Calculated properties

formula  symmetry  system  functional  remark  theoretical electronic band gap [eV]
RhNiTa₂  P2/m  4 + 4 superlattice  r2SCAN meta-GGA  -  0.00
ordered CsSn₀.₅Ge₀.₅ClBr₂  Cm  2 + 2 superlattice  r²SCAN0  doubtful: the result may owe much to the strain of another method's geometry  2.25